crystal, symmetry, case, theory, computed bandgap [eV]
K₄InTaCl₁₂, "R3̄m, rhombohedral", -, rSCAN, 2.0
CdHgCl2Br2, P21/m, "+1.6% uniaxial strain along [010], other dimensions held", vdW-DF2, 2.2